Calculated properties

Crystal  Symmetry  Functional  Remark  Net magnetic moment [μB/atom]
Co3 Ga1 Ge2  P6/mmm  r2SCAN  -  0.00
ordered LiSb₀.₅As₀.₅  I4̄  r2SCAN  -  0.00
In1 Nd2 Ni2  Immm  r2SCAN  4f moments left out  0.00
Ba7 Cu8 Hg1 O48 Si16  C2  HSE06  the magnetic order is undecided  0.00